DFT results

formula & space group & case & theory & remark & average inverse phonon lifetime due to defects at 2 THz [ns⁻¹] & average inverse phonon lifetime due to defects at 3 THz [ns⁻¹] & average inverse phonon lifetime due to defects at 4 THz [ns⁻¹] & average inverse phonon lifetime due to defects at 6 THz [ns⁻¹] & average inverse phonon lifetime due to defects at 8 THz [ns⁻¹] & average inverse phonon lifetime due to defects at 12 THz [ns⁻¹] \\
\hline
4H-SiC & P63mc & Co on C's site, 4H polytype, quasi-cubic (k) C site, charge +1, Co relaxed off the site, like an interstitial beside a vacancy, no free-carrier scattering, 1e20 defects/cm³ & r2SCAN + T-matrix and Boltzmann transport & this method missed its lab check on dopants that give free carriers; the defect's scattering is probably a little low & 1.7 & 170 & 42 & 260 & 160 & 150 \\